First-principles data

Within DFT-PBEsol, AuMn3Ti2 in No. 194 is found to have a lowest optical phonon at the zone centre (negative if imaginary) of 71.07 cm⁻¹.

Ag3V in No. 221 was studied in DFT-PBEsol, where its formation energy equals 0.4 eV/atom.